First-principles data

Q: What does LDA give for Al4Se3S2 (C2/m)?
A: The density of states within about 0.2 eV of the Fermi energy is 0.221 states/eV per atom.

Q: What does revTPSS give for BaRu2Sb2 (I4/mmm)?
A: The density of states within about 0.2 eV of the Fermi energy is 0.397 states/eV per atom.

Q: What does r²SCAN give for GdYIr3Ga (R3m)?
A: The density of states within about 0.2 eV of the Fermi energy is 0.519 states/eV per atom, the spin polarization near the Fermi level is 3.06 %, the Voigt–Reuss–Hill shear modulus is 64.54 GPa, the Hill-averaged Young's modulus is 172.2 GPa, the elastic tensor component C11 is 293.2 GPa and the elastic tensor component C12 is 102.9 GPa.

Q: What does rSCAN give for CaLaPdGa (F-43m)?
A: The density of states within about 0.2 eV of the Fermi energy is 0.718 states/eV per atom and the average vF is 4.371 10⁵ m/s.

Task: estimate the LDA result for BaMgCu2 (R-3m).
Answer: density of states within about 0.2 eV of the Fermi energy 0.562 states/eV per atom and average vF 5.120 10⁵ m/s

Q: What does r²SCAN give for Sr3InO (Pm-3m)?
A: The density of states within about 0.2 eV of the Fermi energy is 0.844 states/eV per atom, the Drude plasma energy ħω_p averaged over directions is 3.108 eV and the directionally averaged resistivity–mean free path product is 21.61 10⁻¹⁶ Ω m².

Task: estimate the AM05 result for NbAl2 (Cmmm).
Answer: density of states within about 0.2 eV of the Fermi energy 0.440 states/eV per atom

Task: estimate the LDA (VWN) result for Sc2CS (R-3m).
Answer: density of states within about 0.2 eV of the Fermi energy 0.078 states/eV per atom

Q: What does PBEsol+SOC give for Co2AgGa2 (P-3m1)?
A: The density of states within about 0.2 eV of the Fermi energy is 0.871 states/eV per atom, the largest single-site spin moment (m_max) is 0.140 Bohr magnetons and the maximum absolute local orbital moment is 0.021 Bohr magnetons.

Q: What does r²SCAN give for Zr3Cu2 (I4/mmm)?
A: The density of states within about 0.2 eV of the Fermi energy is 0.737 states/eV per atom.

Task: estimate the r²SCAN result for Ga3PSb2 (P3m1).
Answer: density of states within about 0.2 eV of the Fermi energy 0.030 states/eV per atom

Task: estimate the GGA-PBEsol result for ThCr2Si2-type BaRu2As2 (I4/mmm).
Answer: density of states within about 0.2 eV of the Fermi energy 0.347 states/eV per atom, Drude plasma energy ħω_p averaged over directions 3.021 eV, intraband plasma frequency ωp (E ∥ ab) 3.199 eV, ωp ∥ c 2.630 eV, directionally averaged resistivity–mean free path product 26.25 10⁻¹⁶ Ω m² and ρ0λ within the basal plane 24.35 10⁻¹⁶ Ω m²

Task: estimate the LDA result for Sc3Zn2Cd (P4/mmm) (on the lattice of Sc3Zn2In).
Answer: density of states within about 0.2 eV of the Fermi energy 1.028 states/eV per atom

Q: What does LDA give for V5Zn (Cmmm) (on the lattice of V5Au)?
A: The density of states within about 0.2 eV of the Fermi energy is 1.128 states/eV per atom.

Task: estimate the r²SCAN result for Li2Zn (Cmcm).
Answer: density of states within about 0.2 eV of the Fermi energy 0.373 states/eV per atom

Task: estimate the r²SCAN result for AuGaSn (F-43m).
Answer: density of states within about 0.2 eV of the Fermi energy 0.312 states/eV per atom, average vF 11.22 10⁵ m/s, Drude plasma energy ħω_p averaged over directions 6.988 eV and directionally averaged resistivity–mean free path product 12.14 10⁻¹⁶ Ω m²

Q: What does HSE06 give for KCo2P2 (I4/mmm)?
A: The density of states within about 0.2 eV of the Fermi energy is 0.202 states/eV per atom.

Task: estimate the GGA-PBEsol result for WCuNi2 (I-4m2).
Answer: density of states within about 0.2 eV of the Fermi energy 0.932 states/eV per atom, average vF 2.165 10⁵ m/s, Voigt–Reuss–Hill shear modulus 68.37 GPa, Hill-averaged Young's modulus 188.2 GPa, elastic tensor component C11 319.0 GPa and elastic tensor component C12 222.6 GPa

Task: estimate the HSE06 result for MgAgInGa (Cm).
Answer: density of states within about 0.2 eV of the Fermi energy 0.225 states/eV per atom and average vF 11.62 10⁵ m/s

Task: estimate the MS-B86bl result for Mg2ScPd2 (C2/m) (under uniaxial strain of +1.6% in the [001] direction, other dimensions fixed).
Answer: density of states within about 0.2 eV of the Fermi energy 0.527 states/eV per atom, ΔE vs. the undeformed cell 1.726 meV atom⁻¹ and axial stress under uniaxial loading (tensile positive) 1.910 GPa

Q: What does PBEsol+D3(BJ) give for PbSi2CGe2 (P3m1) (+3% biaxial (11-20) strain at constant perpendicular cell length)?
A: The density of states within about 0.2 eV of the Fermi energy is 0.085 states/eV per atom, the ΔE vs. the undeformed cell is 21.58 meV atom⁻¹ and the average in-plane stress (tensile positive) is 5.335 GPa.

Q: What does r2SCAN+SOC give for Mo3AlGa2Sb3 (Fmm2) (-2.4% biaxial (100) strain at constant perpendicular cell length)?
A: The density of states within about 0.2 eV of the Fermi energy is 0.096 states/eV per atom, the ΔE vs. the undeformed cell is 26.67 meV atom⁻¹ and the average in-plane stress (tensile positive) is -11.14 GPa.

Task: estimate the LDA result for delafossite PdCoO2 (R-3m) (+2.4% biaxial strain in the (0001) plane).
Answer: density of states within about 0.2 eV of the Fermi energy 0.166 states/eV per atom, average vF 5.188 10⁵ m/s, ΔE vs. the undeformed cell 13.34 meV atom⁻¹ and average in-plane stress (tensile positive) 8.995 GPa

In experiments on unstrained Mn4N (ε, Pm-3m), the ordered moment is 3.53 μB (for Mn, 300 K, corner site Mn I (0,0,0), neutron diffraction).
Task: estimate the r2SCAN+SOC result for antiperovskite tetramanganese nitride (uniaxial strain ∥ [001]: +1%).
Answer: density of states within about 0.2 eV of the Fermi energy 0.853 states/eV per atom, largest single-site spin moment (m_max) 3.895 Bohr magnetons and maximum absolute local orbital moment 0.003 Bohr magnetons

Task: estimate the r2SCAN+SOC result for MoPt2Se4Te2 (P-3m1) (remark: doubtful: the run may have ended in a false, metastable or unconverged electronic or spin state).
Answer: density of states within about 0.2 eV of the Fermi energy 0.479 states/eV per atom, largest single-site spin moment (m_max) 0.093 Bohr magnetons and maximum absolute local orbital moment 0.012 Bohr magnetons

Q: What does BEEF-vdW give for Y2Sc2Si2N (I4/mmm)?
A: The density of states within about 0.2 eV of the Fermi energy is 0.823 states/eV per atom.

Task: estimate the LDA result for Hf3Sn (P63/mmc).
Answer: density of states within about 0.2 eV of the Fermi energy 0.728 states/eV per atom

Task: estimate the r2SCAN+SOC result for ScMg6Y (P4/mmm).
Answer: density of states within about 0.2 eV of the Fermi energy 0.852 states/eV per atom

Task: estimate the rMS-RPBEl result for VPd (P4/mmm).
Answer: density of states within about 0.2 eV of the Fermi energy 0.869 states/eV per atom and average vF 4.001 10⁵ m/s

Task: estimate the v2-sregTM result for trichromium silicide (Pm-3n).
Answer: density of states within about 0.2 eV of the Fermi energy 0.686 states/eV per atom

Q: What does LAK give for SnWS3Se (P3m1)?
A: The density of states within about 0.2 eV of the Fermi energy is 0.247 states/eV per atom.

Q: What does r²SCAN give for In4PSb3 (R3m) (biaxial ε∥ = -3%, (0001) plane)?
A: The density of states within about 0.2 eV of the Fermi energy is 0.033 states/eV per atom, the ΔE vs. the undeformed cell is 19.16 meV atom⁻¹ and the average in-plane stress (tensile positive) is -3.251 GPa.